Computed values

We ran LAK on rhombohedral InBSb2 [R3m, No. 160] and found that its formation enthalpy is 0.34 eV atom⁻¹.
We ran vdW-DF2 on trigonal Mo3ReS4Se4 [P3m1, No. 156] (-0.75% biaxial strain in the (0001) plane) and found that its net magnetization is 0.03 μB per atom.
When B2 YZn [Pm-3m, No. 221] is calculated with DFT-PBE (remark: doubtful), the Fermi velocity averaged over the Fermi surface is 2.886 10⁵ m/s.
We ran PBE0@PBE on InGaAlP3 [Cm] (+1.6% biaxial strain in the (100) plane) and found that its calculated minimum vertical band gap is 2.852 eV.
When InP (+0.8% uniaxial strain along [001]) is calculated with PBE+D3(BJ), the strain energy per atom is 0.279 meV/atom and the uniaxial tensile stress (negative in compression) is 0.446 GPa.
When monoclinic InGa2AlSb4 [Cm, No. 8] is calculated with WC (remark: doubtful: it includes the strain energy of another functional's geometry), the formation enthalpy is -0.10 eV atom⁻¹.
When orthorhombic MoCuAl [Imma, No. 74] (at 12 GPa) is calculated with DFT-PBE, the volume is 14.4 Å3/atom.
When B2NP [P-6m2] (at 3 GPa) is calculated with GFN1-xTB (tight binding), the lowest zone-center optical phonon frequency (negative if imaginary) is -486.6 cm-1.
When monoclinic Y3Sc4AlN8 [Pm, No. 6] is calculated with DFT-PBE, the volume is 12.5 Å3/atom.
When tetragonal HfZrO4 [P-4m2, No. 115] (-1% biaxial strain in the (001) plane) is calculated with DFT-PBE, the unit cell dimension a is 3.569 Å, the c-axis lattice parameter is 5.278 Å, the crystallographic density Dx is 8.240 g/cm^3, the mean nearest-neighbor separation is 2.062 Å, the shortest O nearest-neighbour distance is 2.056 Å and the maximum distance from O to its first-shell neighbors is 2.067 Å.
We ran DFT-r2SCAN on orthorhombic Y3Sc4GaN8 [Pmmm, No. 47] (-1% uniaxial strain along [100]) and found that its calculated band gap is 0.54 eV.
We ran DFT-PBE on rhombohedral Ca2LaFeO6 [R-3, No. 148] (-3.6% biaxial strain in the (0001) plane) (remark: doubtful) and found that its calculated band gap is 0.75 eV.
We ran GFN1-xTB (tight binding) on cubic NaAg3I4 [P-43m, No. 215] (remark: without LO-TO splitting) and found that its ω_max(Γ) is 199 cm-1.
When rhombohedral MgSc4CdAl2 [R-3m, No. 166] is calculated with revPBE, the density of states N(E) averaged over approximately EF ± 0.2 eV is 0.690 states/eV per atom.
When cubic diamond (C) (+1.5% biaxial strain in the (111) plane) is calculated with AIREBO (force field), the strain energy per atom is 10.59 meV/atom and the mean in-plane stress σ∥ (positive = tensile) is 19.30 GPa.
We ran PET-MAD-S 1.6 (machine-learned potential) on trigonal Pb3S2Se [P-3m1, No. 164] and found that its formation enthalpy is -0.70 eV atom⁻¹.
When orthorhombic SrZrSi2 [Amm2, No. 38] is calculated with DFT-PBEsol, the formation enthalpy is -0.49 eV atom⁻¹.
When trigonal Na6S5O [P31m, No. 157] (+3.6% biaxial strain in the (0001) plane) is calculated with DFT-PBEsol, the unit cell dimension a is 7.698 Å, the c-axis lattice parameter is 5.231 Å, the crystallographic density Dx is 1.944 g/cm^3, the mean nearest-neighbor separation is 2.286 Å, the shortest Na nearest-neighbour distance is 2.285 Å and the maximum distance from Na to its first-shell neighbors is 3.549 Å.
When tetragonal Ba2SnTiO6 [P4mm, No. 99] (+1.5% shear strain between [001] and [100]) is calculated with DFT (LDA), the electron band mass is 0.50 m₀.
We ran TPSS on pentlandite Co9S8 and found that its density of states N(E) averaged over approximately EF ± 0.4 eV is 0.428 states/eV per atom.
When orthorhombic CuInSn2O6 [Pmm2, No. 25] (-2.4% uniaxial strain along [001]) is calculated with HSE03, the highest spin magnetic moment among all atomic sites is 0.070 Bohr magnetons.
When tetragonal Cs2PbZnBr6 [I4/m, No. 87] is calculated with PET-OMat-S+D3(BJ) (machine-learned potential), the c44 is 5.79 GPa.
When tetragonal Rb2MgZnF6 [P4/mmm, No. 123] is calculated with DFT-PBEsol, the lowest zone-center optical phonon frequency (negative if imaginary) is 91.41 cm-1 and the direction-averaged optical dielectric constant is 2.375.
When CuAu-ordered GaAlAs2 [P-4m2] is calculated with WC, the calculated minimum vertical band gap is 0.962 eV.
When PbZn4Se5 [I4/mmm] (at 3 GPa) is calculated with optB88-vdW (remark: doubtful), the density of states N(E) averaged over approximately EF ± 0.2 eV is 0.143 states/eV per atom.
When InScN2 [P4/mmm] is calculated with DFT-PBE, the c33 is 275.5 GPa and the c44 is 125.6 GPa.
We ran r²SCAN+D3(BJ) on monoclinic BiSbSeTe2 [Cm, No. 8] (+4.5% biaxial strain in the (001) plane, other dimensions held) and found that its strain energy per atom is 23.21 meV/atom and its mean in-plane stress σ∥ (positive = tensile) is 2.243 GPa.
We ran DFT-PBEsol on monoclinic SiGe5N8 [Pm, No. 6] (+1.5% biaxial strain in the (010) plane, other dimensions held) and found that its calculated band gap is 1.99 eV.
We ran LAK on orthorhombic NaSrTa2O6 [Cmmm, No. 65] (+2% biaxial strain in the (001) plane) and found that its density of states N(E) averaged over approximately EF ± 0.2 eV is 0.186 states/eV per atom, its strain energy per atom is 8.157 meV/atom and its mean in-plane stress σ∥ (positive = tensile) is 5.865 GPa.
We ran PET-OMat-S (machine-learned potential) on tetragonal Sc3Ta3Cd2 [P-4m2, No. 115] (+2% biaxial strain in the (100) plane, other dimensions held) and found that its strain energy per atom is 9.084 meV/atom and its mean in-plane stress σ∥ (positive = tensile) is 3.467 GPa.
We ran DFT-PBEsol on monoclinic Ga2Al2N3As [Cm, No. 8] (+2% biaxial strain in the (010) plane) and found that its density of states N(E) averaged over approximately EF ± 0.2 eV is 0.079 states/eV per atom.
We ran PBE+D3(BJ) on rhombohedral In4TeSeS2 [R3m, No. 160] and found that its formation enthalpy is -0.46 eV atom⁻¹.